- one H2O molecule on free-standing graphene with a divacancy whose 4 rim atoms are replaced by O, activated complex for permeation: r²SCAN+rVV10 harmonic wavenumber ν̃ of the highest-frequency guest mode (rigid membrane) 3949 cm^-1, 2nd highest harmonic vibrational frequency of the guest (sheet fixed) 3848 cm^-1, ω_harm of the guest (3rd highest mode, frozen sheet) 1642 cm^-1, harmonic frequency of the guest's 4th highest mode (frozen sheet) 709 cm^-1, harmonic frequency of the guest's 5th highest mode (frozen sheet) 631 cm^-1, harmonic frequency of the guest's 6th highest mode (frozen sheet) 485 cm^-1